Compound & Symmetry & System & Theory & Ionization potential [eV] \\
\hline
MgZn$_3$SeTe$_3$ & Cm & (010)-oriented surface, thickness t = 10.7 Å & r2SCAN meta-GGA & 5.67 \\
GaAl$_4$P$_4$As & Cm & (010)-oriented surface, thickness t = 3.9 Å & HSE06 hybrid DFT & 6.38 \\